Q: What does r²SCAN give for MgPtAuIn (P4mm)?
A: The plasma frequency is 7.60 eV, the rms Fermi velocity is 11.9 ×10⁵ m/s, the resistivity times mean free path is 10.3 ×10⁻¹⁶ Ω m², the lowest plasma frequency is 7.41 eV, the highest plasma frequency is 7.69 eV and the resistivity times mean free path along best axis is 10.3 ×10⁻¹⁶ Ω m².